Simulation summary

Compound, Space group, Case, Method, Remark, Result
AsCdMg2P, "Pmm2, no. 25", -1.2% strain applied along the [010] axis, PBEsol, "doubtful: the average over energy may be far from the value at the Fermi level itself, and can even change the other way", DOS within ~0.4 eV of EF 0.138 states/eV per atom
B3Co4, "C2/c, no. 15", -, PBEsol, -, DOS within ~0.4 eV of EF 0.924 states/eV per atom; spin polarization near the Fermi level -18.92 %; max. atomic spin moment ms 0.247 Bohr magnetons
GaPt8SbSc2, "R3m, no. 160", lattice parameters set to Lu2Pt8GaSb values, PBEsol, -, DOS within ~0.4 eV of EF 0.463 states/eV per atom
Hf2NbO8Ti, "P2, no. 3", -, PBE, "doubtful: the average over energy may be far from the value at the Fermi level itself, and can even change the other way", DOS within ~0.4 eV of EF 0.318 states/eV per atom; spin polarization near the Fermi level 60.07 %
elemental antimony, "R-3m, no. 166", P21/m before relaxation, LDA, doubtful, DOS within ~0.4 eV of EF 0.463 states/eV per atom; relative energy vs. the R-3m polymorph 34.62 meV atom⁻¹
Hf2NbO8Zr, "Pmm2, no. 25", (001) in-plane biaxial strain of +0.8%, LDA, doubtful, DOS within ~0.4 eV of EF 0.303 states/eV per atom
FeW, "Cmmm, no. 65", (001) in-plane biaxial strain of -1.2%, PBEsol, -, DOS within ~0.4 eV of EF 0.814 states/eV per atom; max. atomic spin moment ms 1.892 Bohr magnetons; strain-induced change in total energy 6.542 meV atom⁻¹; average in-plane stress (tensile positive) -6.578 GPa
Co7Fe8Ni, "P4/mmm, no. 123", (001) in-plane biaxial strain of -1%, PBE, -, DOS within ~0.4 eV of EF 0.816 states/eV per atom; spin polarization near the Fermi level -60.56 %; max. atomic spin moment ms 2.806 Bohr magnetons; average in-plane stress (tensile positive) -1.972 GPa